Computed values

crystal; space group; case; functional; near-Fermi-level density of states (DOS, window half-width ≈ 0.4 eV) [states/eV per atom]
LaY3Po4; Pm-3m; Sb substituting for Po (next to 2 La and 4 Y), 1 in 16; AM05; 0.701
ordered W₁.₅Mo₁.₅Al; R32; -; r2SCAN+rVV10; 0.380
Si₂Ta; P3₁12; Nb_Si defect, 1 in 18; PBEsol; 0.344
Ta2Mo2S7Te; P3m1; -; LDA; 0.408